At the PBEsol level, the ZrCoZn(10-10) surface in #189 (17.6 Å thick film) shows a surface energy per unit area of 2.10 J/m^2.
At the r²SCAN level, Co4InAl3 in #47 shows a N(E) within ~0.4 eV of EF of 0.537 states/eV per atom.
According to BEEF-vdW, ScTiAs2 in #12 has a computed band-gap energy of 0.00 eV.
At the r2SCAN+SOC level, a Se atom occupying a S lattice site (SeS) in a sheet of niobium disulfide (1 of 24 replaced) (remark: doubtful: it includes the strain energy of another functional's geometry) shows a ΔE_sub of -0.14 eV.
At the r²SCAN level, a Ge atom occupying an As lattice site (GeAs) in CoAsO4 in #30 (1 of 4 replaced) shows a unit-cell edge length a of 4.736 Å, a unit-cell edge length b of 4.236 Å, a lattice parameter c of 5.251 Å, a doped-site bond distance d_avg, averaged over the 6 nearest neighbours of 1.884 Å and a change in average atomic volume of -0.049 %.
At the HSE06 level, the (010) surface of WAg in Cmme (8.9 Å film) shows a N(E) within ~0.2 eV of EF of 0.352 states/eV per atom.
According to PBEsol, Mg4YAg in #51 has a N(E) within ~0.4 eV of EF of 0.506 states/eV per atom.
At the MACE-MPA-0 (machine-learned potential) level, a neutral missing S atom (VS) in a sheet of Ni2SeS3 (relative to the pure elements, supercell of 36 atoms) shows an E_f of 0.66 eV.
At the r2SCAN50 level, NaYP2S6 in P-1 shows a computed largest energy gap near the Fermi level of 6.163 eV and a computed occupied-unoccupied gap of 6.163 eV.
At the DD-RSH-CAM level, ScGaO3 in R3 shows a computed largest energy gap near the Fermi level of 7.271 eV and a computed occupied-unoccupied gap of 7.271 eV.
At the r²SCAN level, the (100) surface of AgCd2GaSe4 in I-42m (9.0 Å film) shows a conduction band minimum below the vacuum level of 4.66 eV.
At the r²SCAN level, a Fe atom occupying a Mg lattice site (FeMg) in magnesium orthogermanate in #227 (1 of 16 replaced) shows a net spin magnetic moment per cell of 4 Bohr magnetons and a largest on-site spin moment of 3.541 Bohr magnetons.
At the LDA level, the Sr2CaP4(010) surface in #43 (12.8 Å thick film) shows a conduction band minimum below the vacuum level of 2.63 eV.
According to HSE06, the Sc2AsSb(11-20) surface in #166 (3.9 Å thick film) has a computed direct band gap of 1.568 eV.
According to r²SCAN, a Zn atom occupying a Ga lattice site (ZnGa) (site 2 of 2) in Sc9Ga3O2 in #164 (1 of 6 replaced) has a ΔE_sub of 0.72 eV.
According to PBEsol, SrMg4 in I4/m has a bulk modulus B of 27 GPa.
At the SevenNet-l3i5+D3(BJ) (machine-learned potential) level, an As atom occupying a S lattice site (AsS) in zinc thiogallate in #111 (1 of 16 replaced) shows a ΔE_sub of 1.68 eV.
At the PBEsol level, the Nb4V2C3(10-10) surface in #157 (9.1 Å thick film) shows a N(E) within ~0.2 eV of EF of 0.690 states/eV per atom.
At the r²SCAN level, a (010) surface slab of Cu3GeO4 (ca. 11 Å thick, in the ordered crystal's own setting, outermost O sites occupied by S) shows a work function Φ of 5.36 eV.
At the r²SCAN level, a Co atom occupying a Cu lattice site (CoCu) in La2AuCu2 in #127 (1 of 12 replaced) shows a unit-cell edge length a of 7.584 Å, a lattice parameter c of 3.919 Å, an average distance from the dopant atom to the nearest neighboring atom of 2.521 Å and a change in average atomic volume of -1.059 %.
According to mBEEF, the LaYSeS(11-20) surface in #160 (4.0 Å thick film) (remark: doubtful: it includes the strain energy of another functional's geometry) has a surface energy per unit area of 0.88 J/m^2.
At the HSE12s level, the CaYCuTe3(010) surface in #11 (4.2 Å thick film) shows a computed direct band gap of 2.312 eV.
According to HSE06, an I atom occupying a Se lattice site (ISe) (next to 3 Sb) in Ge2Sb4Se3Te5 in #8 (1 of 9 replaced) has a computed occupied-unoccupied gap of 0.000 eV.
At the HISS+SOC level, the Sr2YSbO6(010) surface in #14 (11.7 Å thick film) shows a conduction band minimum below the vacuum level of 2.53 eV.
According to LDA, the AgZn4(001) surface in #71 (6.8 Å thick film) has a N(E) within ~0.2 eV of EF of 0.361 states/eV per atom.
According to PBEsol, In4Ga4SiP5Sb2 in Cm (close pair) (remark: doubtful) has a pairwise interaction energy ΔE_int (positive = repulsive) of -0.415 eV.
At the r2SCAN+rVV10 level, Cu substituting for Zn (site 1 of 3) in MgZnSSe in Cm (1 in 9) shows a ΔE_sub of 1.91 eV.
According to optB88-vdW, LaAu2Ag2 in #139 has a mean atomic volume of 22.7 Å³/atom.
At the r²SCAN level, a neutral native Al interstitial (Al_{i}) in Mg3Al2Se6 in #146 (calculated in a cell of 33 atoms) shows a largest displacement magnitude among host-lattice atoms of 2.782 Å.
According to r2SCAN+rVV10, Sr2Zn3Ga4Si in #115 has a N(E) within ~0.4 eV of EF of 0.299 states/eV per atom.
According to GW (G₀W₀@r2SCAN), a neutral missing Si atom (VSi) in YTiSi2O7 in #5 (calculated in a cell of 33 atoms) has a computed largest energy gap near the Fermi level of 3.565 eV and a computed occupied-unoccupied gap of 2.361 eV.
At the PBEsol level, NbRhCoGa in #119 shows a N(E) within ~0.4 eV of EF of 0.591 states/eV per atom, a polycrystalline shear modulus in the Voigt-Reuss-Hill approximation of 69.84 GPa, a VRH Young's modulus of 190.1 GPa, a C11 of 267.8 GPa, a C12 of 219.8 GPa and a C13 of 185.4 GPa.